Simulation summary

formula  case  theory  ΔE_mix vs. isostructural 2D TaNbS4 and 2D VNbS4 [meV atom⁻¹]
TaVNb2S8  2D slab  PET-OMat-S (machine-learned potential)  -4.965